Simulation summary

| formula | system | theory | remark | S 2p3/2 core-level shift relative to S bonded to 3 O and C in gas-phase MeSO3H [eV] | initial-state part of the S 2p3/2 shift (relative to S bonded to 3 O and C in gaseous MeSO3H) [eV] | final-state (screening) part of the S 2p3/2 shift (relative to S bonded to 3 O and C in gaseous MeSO3H) [eV] |
|---|---|---|---|---|---|---|
| hydroxylated (001) surface of anatase TiO2 with 4.7 terminal OH groups per nm² | S atom (in CH3O3S; bonded to 3 O and C) of the adsorbed product of the step OH* + MeSO3H → O3SMe* + H2O, coverage 0.78 per nm² | r2SCAN ΔSCF on r2SCAN+rVV10 geometries | not checked against measurements; the real surface's full reconstruction is left out; the product may have lower forms | -0.76 | 0.81 | -1.57 |